Computed values

Compound & Symmetry & Functional & Remark & Result \\
\hline
C15b YMgNi$_4$ & - & r²SCAN & the magnetic order is undecided & site magnetic moment (max.) 0.16 Bohr magnetons; net magnetization 0.07 T; unsigned degree of spin polarisation at E$_F$ 27 %; ferromagnetic stabilization energy relative to the lowest competing magnetic order 1 meV per magnetic atom \\
CsNaHfF6 & P4/nmm & r²SCAN & - & mean atomic volume 19.3 A^3/atom \\
Na$_2$PdTe & P6$_3$/mmc & PBE & - & mass density 4.81 g/cm³; atomization energy per atom 2.63 eV per atom; DOS at the Fermi level 0.05 per eV per atom \\
SrCuFeF$_7$ & C2/c & r²SCAN & - & net magnetic moment μ 0.00 μB/atom \\